compound  space group  method  net spin moment [μ_B/atom]
PdNa2H4  I4/mmm  PBE  0.00
HfS2  P63/mmc  r2SCAN+D4  0.00